crystal	symmetry	case	experiment	theory	result
MnZrO3	Ibca	-	-	PBEsol+DMFT at 600 K, paramagnetic	highest DMFT-calculated instantaneous local moment along the quantization axis 4.86 μ_B; largest long-lived local moment along one axis in paramagnetic DMFT 4.84 μ_B; paramagnetic bandgap Eg calculated with DMFT 3.3 eV
Mg3V4(PO4)6	P-1	-	-	r2SCAN+DMFT at 600 K, paramagnetic	highest DMFT-calculated instantaneous local moment along the quantization axis 2.14 μ_B; largest long-lived local moment along one axis in paramagnetic DMFT 2.00 μ_B; paramagnetic bandgap Eg calculated with DMFT 1.9 eV
La4Cu3MoO12	P2_1/m	-	-	r2SCAN+DMFT at 600 K, paramagnetic	highest DMFT-calculated instantaneous local moment along the quantization axis 0.94 μ_B; largest long-lived local moment along one axis in paramagnetic DMFT 0.84 μ_B
Cu3O4	P21/c	double counting: following, bands: r2scan, kelvin: 600	-	r2SCAN+DMFT at 600 K, paramagnetic	highest DMFT-calculated instantaneous local moment along the quantization axis 0.90 μ_B
Mg2V3S5	P-3m1	-	-	PBEsol+DMFT at 600 K, paramagnetic	highest DMFT-calculated instantaneous local moment along the quantization axis 3.03 μ_B; largest long-lived local moment along one axis in paramagnetic DMFT 2.89 μ_B; paramagnetic bandgap Eg calculated with DMFT 0.9 eV
Li2NiMn2AlO8	P2_12_12_1	-	-	PBEsol+DMFT at 600 K, paramagnetic	highest DMFT-calculated instantaneous local moment along the quantization axis 3.17 μ_B; largest long-lived local moment along one axis in paramagnetic DMFT 3.00 μ_B; paramagnetic bandgap Eg calculated with DMFT 0.5 eV
CaYTi2O6	Pc	-	-	PBEsol+DMFT at 600 K, paramagnetic	highest DMFT-calculated instantaneous local moment along the quantization axis 1.37 μ_B; largest long-lived local moment along one axis in paramagnetic DMFT 0.93 μ_B; paramagnetic bandgap Eg calculated with DMFT 0.9 eV
CaFeO2	C2/m	-	-	PBEsol+DMFT at 600 K, paramagnetic	highest DMFT-calculated instantaneous local moment along the quantization axis 3.89 μ_B; largest long-lived local moment along one axis in paramagnetic DMFT 3.87 μ_B; paramagnetic bandgap Eg calculated with DMFT 3.2 eV
Cu3GeSi2O9	P-1	-	-	r2SCAN+DMFT at 600 K, paramagnetic	highest DMFT-calculated instantaneous local moment along the quantization axis 0.94 μ_B; largest long-lived local moment along one axis in paramagnetic DMFT 0.86 μ_B
Mo2O3	Pbcn	-	-	r2SCAN+DMFT at 600 K, paramagnetic	highest DMFT-calculated instantaneous local moment along the quantization axis 1.61 μ_B; largest long-lived local moment along one axis in paramagnetic DMFT 0.05 μ_B; gap in the paramagnetic DMFT spectral function 0.0 eV
hematite (diiron trioxide)	-	-	band gap 2.2 eV (α, pure)	PBEsol+DMFT at 600 K, paramagnetic	highest DMFT-calculated instantaneous local moment along the quantization axis 4.73 μ_B; largest long-lived local moment along one axis in paramagnetic DMFT 4.71 μ_B; paramagnetic bandgap Eg calculated with DMFT 4.0 eV
Na2CaMn3Si6O18	P1	-	-	PBEsol+DMFT at 600 K, paramagnetic	highest DMFT-calculated instantaneous local moment along the quantization axis 4.85 μ_B; largest long-lived local moment along one axis in paramagnetic DMFT 4.84 μ_B; paramagnetic bandgap Eg calculated with DMFT 2.3 eV
TiRu3O8	Immm	-	-	r2SCAN+DMFT at 600 K, paramagnetic	highest DMFT-calculated instantaneous local moment along the quantization axis 1.90 μ_B; largest long-lived local moment along one axis in paramagnetic DMFT 1.10 μ_B; gap in the paramagnetic DMFT spectral function 0.0 eV
MnSi2B2O8	P-1	-	-	PBEsol+DMFT at 600 K, paramagnetic	highest DMFT-calculated instantaneous local moment along the quantization axis 4.89 μ_B; largest long-lived local moment along one axis in paramagnetic DMFT 4.88 μ_B; paramagnetic bandgap Eg calculated with DMFT 6.1 eV
MnVO3	Pnma	-	-	PBEsol+DMFT at 600 K, paramagnetic	highest DMFT-calculated instantaneous local moment along the quantization axis 4.85 μ_B; largest long-lived local moment along one axis in paramagnetic DMFT 4.83 μ_B; paramagnetic bandgap Eg calculated with DMFT 1.2 eV
Ca3ZnCoO6	Cmcm	-	-	PBEsol+DMFT at 600 K, paramagnetic	highest DMFT-calculated instantaneous local moment along the quantization axis 3.00 μ_B; largest long-lived local moment along one axis in paramagnetic DMFT 2.80 μ_B; paramagnetic bandgap Eg calculated with DMFT 0.0 eV
CuSiO3 (copper(II) metasilicate)	P2_1/c	-	-	r2SCAN+DMFT at 600 K, paramagnetic	highest DMFT-calculated instantaneous local moment along the quantization axis 0.96 μ_B; largest long-lived local moment along one axis in paramagnetic DMFT 0.91 μ_B
FeO	Immm	-	-	PBEsol+DMFT at 600 K, paramagnetic	highest DMFT-calculated instantaneous local moment along the quantization axis 3.87 μ_B; largest long-lived local moment along one axis in paramagnetic DMFT 3.85 μ_B; paramagnetic bandgap Eg calculated with DMFT 2.3 eV
CuMg4O5	I4/mmm	-	-	r2SCAN+DMFT at 600 K, paramagnetic	highest DMFT-calculated instantaneous local moment along the quantization axis 0.95 μ_B
RuRe2O6	P321	-	-	r2SCAN+DMFT at 600 K, paramagnetic	highest DMFT-calculated instantaneous local moment along the quantization axis 1.31 μ_B; largest long-lived local moment along one axis in paramagnetic DMFT 0.10 μ_B; gap in the paramagnetic DMFT spectral function 0.0 eV
Be2V(PO4)2	P2_1/c	-	-	r2SCAN+DMFT at 600 K, paramagnetic	highest DMFT-calculated instantaneous local moment along the quantization axis 3.01 μ_B; largest long-lived local moment along one axis in paramagnetic DMFT 3.00 μ_B; paramagnetic bandgap Eg calculated with DMFT 3.9 eV